We ran r2SCAN meta-GGA on Cu3HgS3Te (R3m, rhombohedral) and found that its enthalpy of formation is -0.18 eV atom⁻¹.

We ran GGA-PBEsol on SnCuZr (P-6m2, hexagonal) and found that its enthalpy of formation is -0.42 eV atom⁻¹.

We ran HSE06 hybrid DFT on Pb2Rb2S3 (C2/m, monoclinic) and found that its enthalpy of formation is -0.78 eV atom⁻¹.

When ScGeSe3 (R-3, rhombohedral) is calculated with DFT-LDA, the enthalpy of formation is -0.99 eV atom⁻¹.

We ran HSE06 hybrid DFT on Sn2Ir2Al (P-3m1, trigonal) and found that its enthalpy of formation is -0.52 eV atom⁻¹.

We ran r²SCAN+D3(BJ) on BiSb3Se4Te2 (Cm, monoclinic) and found that its enthalpy of formation is -0.26 eV atom⁻¹.

We ran optB88-vdW on Ca2Rh2Mg (Immm) (remark: doubtful: it includes the strain energy of another functional's geometry) and found that its enthalpy of formation is -0.52 eV atom⁻¹.

We ran HSE06+D3(BJ) on HfTiSe2Te2 (P3m1) and found that its enthalpy of formation is -1.14 eV atom⁻¹.